Computed values

the Ge0.4375Si0.5625–Ge heterointerface, strained to Ge0.4375Si0.5625 (001) was studied in HSE06+SOC, where its CBO (Ge − Ge0.4375Si0.5625) equals 0.281 eV, its VBO (Ge0.4375Si0.5625 − Ge) equals -0.590 eV, its computed bandgap of Ge0.4375Si0.5625 equals 0.981 eV and its computed bandgap of Ge equals 0.672 eV.